| crystal | symmetry | system | functional | result |
|---|---|---|---|---|
| orthorhombic silver(II) fluoride (AgF₂) | Cmce, No. 64 | - | r2SCAN+rVV10 | density of states effective mass for electrons 8.6 mₑ; N_C (300 K) 6.4e+20 cm⁻³; gap to the next-higher conduction band in the same spin channel 4.18 eV; hole effective mass m_p* 3.2 mₑ; DOS effective mass m*_DOS (holes) 5.5 mₑ; hole effective density of states (Nv) at 300 K 3.3e+20 cm⁻³ |
| Y3PtAl3Sn2 | P-62m | 119Sn Mössbauer spectrum | r²SCAN | Sn isomer shift relative to CaSnO₃ or SnO₂ 1.76 mm/s; quadrupole splitting (QS) at the Sn site 1.36 mm/s; EFG V_zz (Sn) -16.5 ×10²¹ V/m²; η of the EFG at Sn 0.00 |
| tetragonal La₂YCu₂ | P4/mbm, No. 127 | - | r²SCAN | EFG V_zz (La) -5.63 ×10²¹ V/m²; η of the EFG at La 0.40; modulus of the lanthanum nuclear quadrupole coupling e²Qq/h 28.1 MHz; highest ν_NQR(La) 5.91 MHz; EFG V_zz (Y) 0.77 ×10²¹ V/m²; η of the EFG at Y 0.00 |
| orthorhombic PbSn₃Se₄ | Cmmm, No. 65 | - | r2SCAN+rVV10 | real part of the relative permittivity at 633 nm 24; imaginary part of the dielectric constant at a wavelength of 633 nm 38 |
| rhombohedral Rb₂SrAg₂H₆ | R-3m, No. 166 | - | r²SCAN | shortest Ag–H distance 1.78 Å; shortest Sr–H distance 2.43 Å; shortest Rb–H distance 3.05 Å |
| Nb8O3(PO4)(P2O7)7 | P1 | - | r²SCAN | rigidity modulus 38.4 GPa; elastic modulus (E) 90.6 GPa; Poisson's ratio ν 0.18; crystallographic density D_x 3.26 g cm⁻³; bulk modulus −V(∂P/∂V) 46.6 GPa; universal anisotropic index 0.62 |
| YCrSnO6 | Cc | - | r2SCAN+U | m(Cr) 1.06 Bohr magnetons |
| rhombohedral Ba₇Ti(BO₃)₆ | R-3, No. 148 | - | r²SCAN | ratio of bulk to shear moduli (K/G) 2.24; v_l 4.76 km s⁻¹; sound velocity v_T (shear mode) 2.52 km s⁻¹; Debye velocity 2.81 km s⁻¹; Debye temperature (Θ_D) 342 K; glass limit of κ_lat 0.91 W/mK |